Calculated properties

SrRbSbCl6 (space group P312, No. 149) was studied in r2SCAN+rVV10, where its E_f equals -1.93 eV per atom.
Within SevenNet-0 (machine-learned potential), Sc5Y3O4 (space group C2, No. 5) is found to have an E_f of -1.96 eV per atom.